Q: What does GGA-PBE give for CsNa2NbSe4 (I-42m)?
A: The formation energy is -1.04 eV per atom.

Q: What does r²SCAN give for rock salt thorium(IV) carbide (No. 225)?
A: The formation energy is -0.41 eV per atom.
Experimentally, it has a formation enthalpy of -0.6509 eV/atom (298 K).

Q: What does r²SCAN give for Mg2TeI2 (No. 72)?
A: The density is 3.87 g/cm³ and the cohesive energy is 2.72 eV/atom.

Q: What does r2SCANh give for BaLu2ZnO5 (P4mm)?
A: The computed least direct gap is 3.73 eV, the density is 8.25 g/cm³ and the energy above competing phases is 100 meV/atom.

Task: estimate the a fit to the RPA's screening (on r2SCAN's bands) result for chalcopyrite magnesium silicon diphosphide.
Answer: inverse range of the screening 1.20 Å⁻¹

Q: What does r²SCAN give for LaPtSi2 (No. 63)?
A: The shear modulus is 65 GPa and the Young's modulus is 166 GPa.

Q: What does r2SCAN+U+rVV10 give for HgFeI4 (No. 82)?
A: The net magnetic moment is 0.00 μB per atom.

Q: What does PBEsol+DMFT at 600 K with a fixed double counting, paramagnetic give for CrFe2SnGe2 (No. 38) (double counting: fixed, kelvin: 600)?
A: The paramagnet's gap by DMFT is 0.0 eV, the lasting local moment by DMFT is 1.5 μB and the instantaneous local moment by DMFT is 2.48 μB.

Task: estimate the HSE result for Li2SO4·H2O (No. 4).
Answer: computed least direct gap 7.85 eV

Task: estimate the r²SCAN result for RbNaNiO3 (C2/c).
Answer: net magnetic moment 0.00 μB per atom

Q: What does HSE give for AgCd2InSe4 (No. 121)?
A: The computed band gap is 1.19 eV.

Q: What does r²SCAN give for VCo5PdPt (No. 38)?
A: The formation energy is -0.12 eV per atom.